Simulation summary

## CaY2Br6 in C2/m
HSE results
calculated minimum vertical gap between the valence and conduction bands: 1.29 eV

## Nb2B5 in No. 12
GGA-PBE results
K0: 262 GPa

## Fe2O3·2H2O in C2
r²SCAN+U+rVV10 results
volumetric mass density: 2.80 g/cm³
energy above the convex hull of competing phases: 128 meV/atom

## Rb2NaMoF6 in No. 225
r²SCAN results
volumetric mass density: 4.21 g/cm³
energy above the convex hull of competing phases: -52 meV/atom
cohesive energy per atom: 4.29 eV per atom
experiment: density = 4.13 g/cm³ (elpasolite, powder)